Calculated properties

Crystal & System & Method & Remark & ⁶⁷Zn quadrupolar coupling constant C_Q [MHz] & η (EFG) \\
\hline
a-InGaZnO$_{4}$ obtained at a quenching rate of 3 K ps⁻¹ & Zn atom (neighbours O at 1.91, 1.96 and 2.00 Å; H at 1.64 Å; nearest metal Zn at 2.56 Å; 1.64 Å from the defect) at interstitial H (charge -1; as H on metal; nearest metals Zn at 1.6 Å, Zn at 1.8 Å, Ga at 2.8 Å, Ga at 3.0 Å and In at 3.1 Å) & r2SCAN & such values missed their lab check; a learned potential made the glass; usually not the lowest form at this charge & -14.0 & 0.73 \\